{"formula": "hafnium orthosilicate (HfSiO₄)", "sg": "I4₁/amd, tetragonal", "case": "pair made of the H interstitial and a La-for-Hf substitution (Hᵢ–La_Hf), q = +1, S = 1/2, approximately C1 symmetry", "xc": "r2SCAN on HSE06 geometries", "remark": "the defect's images may have set the spin's place", "total net spin on hydrogen atoms [electrons]": 0.00, "total net spin on hafnium atoms [electrons]": -0.02, "total net spin on lanthanum atoms [electrons]": 0.01, "total net spin on oxygen atoms [electrons]": 1.03, "total net spin on silicon atoms [electrons]": -0.01}